Computed values

RPBE predicts that the coincidence interface of tetragonal WSi2(110) with N-terminated TiN(111) (matched at 4:9 surface cells, rotated by 0.2°, TiN strained by 1.2% and 0.4%) (remark: not checked against measurements; an idealized interface; a lower structure may exist) has a cleavage energy within the WSi₂, with the interfacial WSi₂ layer remaining attached of 3.96 J/m².